Computed values

transition-state theory on optB88-vdW//r2SCAN+rVV10 predicts that the reaction O-H* + HfI4 → O-HfI3* + HI at a full inhibitor layer of bis(dimethylamino)dimethylsilane (bound by SiMe2(NMe2)2 + H* → SiC4H12N* + C2H7N; 1.7 per nm²), less one molecule per cell, on amorphous HfO2 with 6.7 OH per nm² (1.19 nm² cell, gas at 10 Pa) (remark: not checked against measurements; from a constrained structure, not a true saddle; one patch of a glass that a learned potential made; other bonds change too; the top may be a constrained point on the way into the layer; with estimated vibrations) has a log10 of the rate constant of the reverse reaction in s⁻¹ at 250 °C of 1.3.
rev-vdW-DF2 predicts that W(OH)Cl4(ads) → WOCl4(ads) + H(ads) on the W(110) surface (remark: this method missed its lab check) has an intrinsic activation energy of the surface step, from the adsorbed reactant of 0.73 eV.
transition-state theory on r2SCAN+rVV10 predicts that the reaction N-H* + HfCl4 → N-HfCl3* + HCl on amorphous Si3N4 with 4.3 NH2 and 4.3 NH per nm² (1.16 nm² cell, gas at 10 Pa) (remark: this method missed its lab check on sticking probabilities; its edge-sharing tetrahedra may be unusually reactive; one patch of a glass that a learned potential made; the slab has a lower form) has a log10 of net reaction events per site per second at 150 °C, disregarding competing reactions of 2.4, a log10 of net reaction events per site per second at 250 °C, disregarding competing reactions of 4.0, a log10 of net reaction events per site per second at 350 °C, disregarding competing reactions of 4.1 and a log10 of net reaction events per site per second at 450 °C, disregarding competing reactions of 4.0.
r2SCAN+rVV10 gives C2H6 adsorbed on the clean Si-Co-Si-terminated CoSi2(111) surface (coverage 0.91 per nm², intact) a shortest adsorbate-surface H(ads)···Si(surf) contact (non-bonded) of 3.16 Å, a largest adsorption-induced change in C-H bond length of 0.003 Å and a largest change in C-C bond length on adsorption of 0.000 Å.
r2SCAN-D4//ωB97X-D3(BJ) predicts that fragmentation of a free OF molecule into the O⁻ anion and atomic fluorine upon electron capture (remark: not checked against measurements) has a thermochemical reaction threshold ΔE(0 K) of 0.96 eV.
PBEsol + non-self-consistent spin-orbit coupling on rescaled r2SCAN geometries gives a freestanding 1.86-nm-thick (100)-oriented thin film of gold in Fm-3m (9 atomic layers, 300 K, current along [011]) (remark: not checked against measurements) a width-normalized ballistic conductance of 20.8 G₀/nm, a ballistic conductance per unit area of 0.878 ×10¹⁵ S/m², a conductance per unit cross section relative to bulk in the ballistic limit of 0.958 and a (σ/τ)/(σ/τ)_bulk at equal constant τ of 0.884.
PBEsol on r2SCAN+rVV10 geometries predicts that gadolinium substituted for hafnium at the head-to-tail 90° domain wall on the (011) plane of HfO2 (space group Pca2_1) (a twin that exchanges b and c, by the operation (a,c,b), charge -1, defect at (0.5, 0.5, 0) of the non-polar parent's cell, one defect per 74 Å² of wall) (remark: not checked against measurements; the two domains differ here, though by symmetry they shouldn't; the periodic cell distorts the wall's potential step; the wall slides freely from some places; uncorrected for its images' field, which can attract the wall) has an E_b to the domain wall (positive if attractive) of 0.170 eV.
B2GP-PLYP-D3(BJ)//ωB97X-D3(BJ) predicts that Br⁺ fragment ion production via e⁻ + CHClBrI → CHClI + Br⁺ + 2e⁻ in the gas phase (remark: this method's mean absolute error is over its lab check's limit) has a thermochemical reaction threshold ΔE(0 K) of 14.13 eV.
RPBE//rev-vdW-DF2 predicts that an adsorbate layer of NH2 on Si-terminated C54-type TiSi2(111) (1.36 nm² cell) (remark: not checked against measurements; the surface itself rearranges; may be far too high, as forms that rebuild the surface were set aside) has an average formation energy per adsorbate with respect to NH3 and H2 gases, 11.7 adsorbates/nm² of 0.03 eV, an average formation energy per adsorbate with respect to NH3 and H2 gases, 13.2 adsorbates/nm² of 0.13 eV and an average formation energy per adsorbate with respect to NH3 and H2 gases, 15.4 adsorbates/nm² of 0.31 eV.
transition-state theory on optB88-vdW//r2SCAN+rVV10 gives acetic acid adsorbed on wz-CoO(0001) with 5.7 bridging OH nm⁻², as a model of the native oxide on cobalt (1.40 nm² cell) (remark: not checked against measurements; this method nearly closes the oxide's gap) a molecular desorption activation energy from the local Arrhenius slope at 250 °C of 0.71 eV, a log10 k_des (k_des in s⁻¹) for desorption of the intact molecule at 150 °C of 8.9, a log10 k_des (k_des in s⁻¹) for desorption of the intact molecule at 250 °C of 10.5, a log10 k_des (k_des in s⁻¹) for desorption of the intact molecule at 350 °C of 11.6 and a log10 k_des (k_des in s⁻¹) for desorption of the intact molecule at 450 °C of 12.3.
r2SCAN+rVV10 gives a single molybdenum adatom on one pseudomorphic layer of Mo on Ta(110) (remark: this method missed its lab check on metal adatoms; the added element's arrangement is assumed) an adatom adsorption energy, E_ads = E(slab+atom) − E(slab) − E(atom) of -4.714 eV.
r2SCAN gives an O atom (bonded to 4 Ga; 3.54 Å from the defect) at interstitial H (charge +1; as a hydroxyl; nearest metals Ga at 2.4 Å, Ga at 2.6 Å, Ga at 2.6 Å, Ga at 3.1 Å and Ga at 3.4 Å) in amorphous Ga2O3 (remark: such values missed their lab check; a learned potential made the glass; includes a lasting rearrangement of the glass) a ¹⁷O quadrupolar coupling constant C_Q of -1.71 MHz and an EFG asymmetry parameter η of 0.59.
RPBE predicts that fcc Cu Σ9 (221)[1-10] symmetrical tilt grain boundary with Zn impurity (one solute atom per 0.77 nm²) (remark: the same calculation in r2SCAN missed its lab check) has an energy change on moving the solute from a substitutional site in bulk Cu to the most stable segregation site of -0.05 eV.
RPBE//rev-vdW-DF2 gives the reaction 1/2 [RhCl(CO)2]2(g) + 1/3 H2(g) → Rh(s) + 2 CO(g) + 2/3 HCl(g) + 1/3 Cl(g) (remark: this method missed its lab check, putting depositions too far uphill) an electronic energy of reaction of 2.40 eV, a Δ_rG at 200 °C, p_i = 1 bar for every gas of 0.86 eV, a Δ_rG at 300 °C, p_i = 1 bar for every gas of 0.57 eV and a Δ_rG at 400 °C, p_i = 1 bar for every gas of 0.28 eV.
r2SCAN-D4//ωB97X-D3(BJ) gives gaseous FeI2(CO)2 (name: dicarbonyldiiodoiron) (remark: not checked against measurements; a ground state's spin is unsure) an ionization energy without geometry relaxation of 8.36 eV, an adiabatic ionisation energy to the rearranged cation of 8.62 eV and an electron affinity (adiabatic) of 3.24 eV.
transition-state theory on rev-vdW-DF2 with r2SCAN+rVV10's prefactor predicts that a single Al_ad on clean NiSi(010) (standard Pnma setting, b shorter than a and c) (remark: the same calculation in r2SCAN+rVV10 missed its lab check on barriers; probably depends on the cell's size; the thin slab distorts; the surface is metastable, as it has a lower form) has an adatom hop rate per path along the second-easiest diffusion direction at 25 °C of 6.4e-07 s⁻¹, an adatom hop rate per path along the second-easiest diffusion direction at 100 °C of 0.0045 s⁻¹, an adatom hop rate per path along the second-easiest diffusion direction at 250 °C of 110 s⁻¹ and an adatom hop rate per path along the second-easiest diffusion direction at 400 °C of 29000 s⁻¹.
harmonic transition-state theory on rev-vdW-DF2 gives the reaction NiCl2* + H* → NiCl* + HCl* on Si-terminated NiSi2(111) (remark: this method missed its lab check on barriers) a log10 of the forward reaction rate per site in s⁻¹ at unit coverages and 200 °C of -2.8, a log10 of the forward reaction rate per site in s⁻¹ at unit coverages and 300 °C of 0.1, a log10 of the forward reaction rate per site in s⁻¹ at unit coverages and 400 °C of 2.1 and a log10(k_rev/s⁻¹) at 300 °C, per site at unit coverages of 3.1.
r2SCAN-D4//ωB97X-D3(BJ) gives the gas-phase dissociation Al(SiH3)3 → Al(SiH3)2 + SiH3 (remark: not checked against measurements) a bond dissociation energy (BDE) at 0 K of 2.66 eV.
transition-state theory on r2SCAN+rVV10 gives the reaction MoCp2H2 → C10H11Mo* + H* (by C-H scission; MoCp2H2 = bis(cyclopentadienyl)dihydridomolybdenum) on clean Mo(110) (1.12 nm² cell, gas at 10 Pa) (remark: this method missed its lab check on sticking probabilities; assumes that the H is carried off; the adsorbed molecule has a nearly broken bond; with estimated vibrations) a log10 of net reaction events per site per second at 150 °C, disregarding competing reactions of 4.2, a log10 of net reaction events per site per second at 250 °C, disregarding competing reactions of 4.2, a log10 of net reaction events per site per second at 350 °C, disregarding competing reactions of 4.1 and a log10 of net reaction events per site per second at 450 °C, disregarding competing reactions of 4.1.
PBEsol gives wurtzite GaN with Sc on 16.7% of the cation sites, with the dopants filling whole columns along c (stress-free, Ga40Sc8N48 cell) (remark: the same calculation in r2SCAN+rVV10 missed its lab check) an ε_∞ perpendicular to c of 6.05 and an electronic dielectric constant along [0001] of 6.19.
r2SCAN+rVV10 gives the reaction Si-CH3 + NH3 → Si-NH2 + CH4 of one molecule with one Si-CH3 bond in Si40C44H60 model of a-SiC:H at 42 at% H (at one 1.85 Å bond picked for a low transition state, with the attacked Si bonded to 4 C, and the leaving C to 3 H and 1 Si at angles of 105°, 111° and 116° to the bond) (remark: the glass is a bond-switching model) a ZPE correction to the energy of the unreacted molecule next to the bond (relative to the free gas and bare glass) of 0.07 eV, a zero-point energy (ZPE) contribution to the transition state energy, referenced to the isolated molecule and the empty glass of -0.02 eV and a zero-point contribution to the reaction energy (referenced to the isolated molecule and the empty glass, by-product in the gas phase) of -0.03 eV.
HSE06 predicts that diffusion of the S_N-V_N complex in aluminium nitride (path: the lowest for long-range travel within one plane, charge +2) (remark: the pair may not be bound; a rival form or path lies close; not checked against measurements) has a migration volume ΔV_m = ∂E_m/∂P of 2.5 Å3, a slope of migration energy vs. tensile biaxial strain in the (001) plane of -44 meV/%, a min. dE_m/dε over orientations (uniaxial stress ∥ [100], tensile ε > 0) of -73 meV/% and a maximum strain derivative of the migration barrier over orientations, uniaxial stress along [100] (tensile strain positive) of 97 meV/%.
ωB97M-V//ωB97X-D3(BJ) gives gaseous InCl(Me-amd) (name: chloro(N,N'-dimethylacetamidinato)indium) (remark: not checked against measurements) an electron affinity (adiabatic) of 2.24 eV.
optB88-vdW//rev-vdW-DF2 gives the AlH(CH3)2Cl* + TiCl3* ⟶ Al(CH3)2Cl* + TiHCl3* step at the Al-terminated γ-TiAl (110) slab (remark: this method puts whole depositions too far uphill; a bond is so stretched that an adsorbate may be little more than its pieces) a reaction energy relative to isolated adsorbed species, without coadsorbate interactions of -0.52 eV.